Simulation summary

Crystal & Symmetry & Case & Functional & Remark & Result \\
\hline
RhAl (CsCl prototype), Σ5 (310)[001] symmetric tilt GB, W on Al site & - & one Al atom replaced by solute per 0.84 nm² of GB, 1.9 Å from the boundary plane & r²SCAN & not checked against measurements & segregation energy E$_{seg}$ (zero: solute substituting in bulk RhAl, negative: bound) -1.19 eV \\
a-InGaZnO (In:Ga:Zn = 3:1:1) & - & O atom (bonded to 1 In, 1 Ga and 2 Zn; 3.30 Å from the defect) at interstitial H (charge +1; as a hydroxyl; nearest metals In at 2.6 Å, Zn at 2.7 Å, In at 2.7 Å, Ga at 2.7 Å and In at 2.8 Å) & HSE06 on r2SCAN geometries & such values missed their lab check; a learned potential made the glass & ¹⁷O C_Q 1.60 MHz \\
β-Si3N4 & P63/m & Sb on N's site, charge -3, spin 1/2, on the N site with 3 Si at a mean 1.74 Å, about C1 symmetry, nucleus: Si with 4 N at 1.71 to 1.82 Å, 2.69 Å from the atom with the most spin & DD-PBE0 on HSE06 geometries & this charge is never the stable one & net unpaired spin inside the atomic Voronoi polyhedron 0.051 electrons \\
α-cristobalite SiO$_2$(101) surface with 4.9 single silanol groups per nm² & - & band of the symmetric C-H stretch of CH3 bonded to O (2 modes per cell) at the reacting site after the step O-H* + SiPh(OMe)3 → O-SiPh(OMe)2* + MeOH, in-plane cell area of 1.6 nm² & r2SCAN+rVV10 & such values missed their lab check in r2SCAN+rVV10; the product may have lower forms & intensity-weighted centroid of the harmonic frequencies 3017 cm^-1; band position with Morse anharmonic correction 2888 cm^-1; harmonic frequency with H replaced by D 2160 cm^-1 \\